GeSb2Se4 (R-3m)
functional: r2SCAN+D4
sliding energy barrier: 1.90 meV/Å²
barrier height for layer gliding (at the higher-barrier gap where there are two): 1.90 meV/Å²

HfTe5 (Cmcm)
functional: r2SCAN+rVV10
sliding energy barrier: 3.43 meV/Å²
barrier height for layer gliding (at the higher-barrier gap where there are two): 3.43 meV/Å²

rhombohedral Sb2Se3 (R-3m)
functional: optB86b-vdW
sliding energy barrier: 3.60 meV/Å²

2H-TaSe2 (P63/mmc)
functional: r2SCAN+rVV10
sliding energy barrier: 1.60 meV/Å²
barrier height for layer gliding (at the higher-barrier gap where there are two): 1.60 meV/Å²

Sb2AsTe2 (C2/m)
functional: r2SCAN+D4
sliding energy barrier: 2.65 meV/Å²

Ni3Ba2 (P-3m1)
functional: r2SCAN+rVV10
sliding energy barrier: 0.07 meV/Å²
barrier height for layer gliding (at the higher-barrier gap where there are two): 0.07 meV/Å²

CrBr3 (R-3)
functional: r2SCAN+rVV10
sliding energy barrier: 1.06 meV/Å²
barrier height for layer gliding (at the higher-barrier gap where there are two): 1.06 meV/Å²

Zr2Y3N4 (P-3m1)
functional: r2SCAN+D4
sliding energy barrier: 6.08 meV/Å²
barrier height for layer gliding (at the higher-barrier gap where there are two): 6.08 meV/Å²

VAgP2Te6 (P1)
functional: r2SCAN+rVV10
sliding energy barrier: 1.96 meV/Å²

NbSe5 (Cmcm)
functional: r2SCAN+rVV10
sliding energy barrier: 3.99 meV/Å²
barrier height for layer gliding (at the higher-barrier gap where there are two): 3.99 meV/Å²

Ta2CrS6 (C2/m)
functional: r2SCAN+rVV10
sliding energy barrier: 2.38 meV/Å²
barrier height for layer gliding (at the higher-barrier gap where there are two): 2.38 meV/Å²

BiInSe3 (R3m)
functional: optB86b-vdW
sliding energy barrier: 2.20 meV/Å²
barrier height for layer gliding (at the higher-barrier gap where there are two): 2.20 meV/Å²